First-principles data

PBEsol ΔSCF on r2SCAN+rVV10 geometries run on bare Cu(111), C atom (in C6H16NSi; bonded to 3 H and C; one of 4 alike) of reacted SiH3(NiPr2) (split into C6H16NSi (on Cu) and H (on Cu)), coverage 1.14 per nm² (remark: its lab check passed, but had no case like this; other products may be lower; the hole is probably overscreened in this small cell; a charge-transfer final state, so the main line may lie higher) finished: C 1s BE (vs. EF, one-point calibration to experiment) = 285.29 eV
r2SCAN on r2SCAN+rVV10 geometries run on amorphous Al2O3 with a surface OH density of 7.2 nm⁻², surface O atom (bonded to H, and to Si of the adsorbate; donating an H bond to O; 0.1 Å below the adsorbate-free surface's top heavy atom) beside reacted SiBr4 (split into Br3HOSi (with OH from the slab, with no bond to the surface) and Br (on Al)), coverage 0.90 per nm² (remark: one small patch, and a learned potential made the glass; the surface is metastable, as it has a lower form; other products may be lower) finished: O Bader charge (ground state) = -1.50 e, final-state Bader charge of O, including the core-hole charge = -0.88 e
r2SCAN on HSE06 geometries run on diamond cubic silicon, complex of substitutional zinc and a copper interstitial, charge +1, spin 1, about C3v symmetry, nucleus: Cu with 1 Zn at 2.34 Å and 6 Si at 2.55 to 2.58 Å, part of the defect, 2.58 Å from the atom with the most spin (remark: transition-metal guests' couplings missed their lab check; the ground state is unsure; probably depends on the cell's size; much of the isotropic part may be the PAW potential's error; the orbital term is left out, and may be large) finished: A_iso(⁶³Cu) = -62.3 MHz
DD-PBE0 on HSE06 geometries run on 4H-SiC in P63mc, Ge on Si's site next to a vacancy of C, 4H polytype, charge -1, spin 1/2, on the hexagonal site of C and the hexagonal site of Si, about C1 symmetry, nucleus: Si with 3 C at 1.91 to 2.02 Å and 1 Si at 2.56 Å, 2.96 Å from the atom with the most spin (remark: the isotropic part lacks core polarization) finished: isotropic ²⁹Si hyperfine parameter A_iso = 12.1 MHz, axial spin-dipolar term b of the ²⁹Si A-tensor (A∥ = a_iso + 2b) = -2.00 MHz